Calculations on a C atom (bonded to 3 H and N; one of 8 alike) of intact adsorbed Ti(NMe2)4 on Ru(0001) surface with a 1/4 ML p(2×2) oxygen adlayer in hcp hollow sites (adsorbate coverage of 0.99 per nm²) with PBEsol ΔSCF on r²SCAN+rVV10 geometries (remark: not checked against measurements) yield a core-level C 1s binding-energy shift (relative to C bonded to 3 H and N in gaseous Ti(NMe2)4, a mean over 8 such atoms, after adding the adsorbate-free surface's work function) of -0.36 eV.

With PBEsol (partly with r²SCAN force constants) + T-matrix and Boltzmann transport, we obtain for H at the Se position (H$_{Se}$) in zinc selenide (ZnSe) (charge state +1, off-center H, free-carrier scattering neglected, defect concentration 1×10²⁰ cm⁻³) (remark: the same calculation in r2SCAN missed its lab check on dopants that give free carriers; the defect's scattering is probably a little low) an average rate of phonon scattering by defects at 0.5 THz from bond-stiffness changes alone of 0.39 ns⁻¹, an average rate of phonon scattering by defects at 1 THz from bond-stiffness changes alone of 18 ns⁻¹, an average rate of phonon scattering by defects at 1.5 THz from bond-stiffness changes alone of 92 ns⁻¹, an average rate of phonon scattering by defects at 2 THz from bond-stiffness changes alone of 64 ns⁻¹ and an average rate of phonon scattering by defects at 3 THz from bond-stiffness changes alone of 49 ns⁻¹.

Calculations on an ordered monolayer of the thiol C10H5F17S (R-SH → RS* + ½ H2, R = 1H,1H,2H,2H-perfluorodecyl) on pristine (111) facet of Rh with r²SCAN+rVV10 on rev-vdW-DF2 geometries (remark: not checked against measurements; a small difference, which magnifies errors) yield a reaction energy per additional molecule as coverage goes from 2.30 to 2.68 nm⁻² (negative if favourable) of -3.1 eV and a reaction energy per additional molecule as coverage goes from 2.68 to 3.22 nm⁻² (negative if favourable) of -3.1 eV.

Calculations on an O atom (bonded to 1 In and 2 Ga at 1.84 to 2.12 Å) in amorphous In-Ga-O with In:Ga = 3:1 (defect-free, melt-quenched sample 8) with LAK on r²SCAN geometries (remark: such values missed their lab check; a learned potential made the glass) yield a ¹⁷O C_Q of -5.37 MHz.